r²SCAN+rVV10 with HSE06 band edges run on Ca2PI (0001) (R-3m) with a BaB2Se6 (001) (Cmce) overlayer, coincidence cell 2 finished: valence band lineup (film measured from the substrate) = -0.424 eV, conduction band lineup (film measured from the substrate) = -0.158 eV